First-principles data

Crystal  Symmetry  System  Method  Remark  EA [eV]  lab value
PbGeS3  -  neutral Pb vacancy in a sheet, 20-atom cell  PBE+D3(BJ)  doubtful  5.32  -
calcium metavanadate  C2/m  (010) facet, 7.3 Å film  HSEsol  -  4.01  -
indium nitride  -  (112̄0) facet, 7.1 Å film  DFT (PBEsol)  -  4.88  InN (P63mc): electron affinity = 5.7 eV
InGaSe2  P3m1  sheet, 4 layers  PBE+D3(BJ)  doubtful  4.98  -
potassium hexachloropalladate(IV)  Fm3̄m  (111) facet, 5.7 Å film  r2SCAN meta-GGA  -  5.52  -
LiBaBi  P6̄2m  (101̄0) facet, 14.5 Å film  DFT (PBEsol)  -  2.22  -
3R-tungsten disulfide  -  2D sheet, 3 layers  rev-vdW-DF2  doubtful  4.04  -
MgZnSe₂  P3m1  (112̄0) facet, 4.1 Å film  DFT (PBE)  -  3.34  -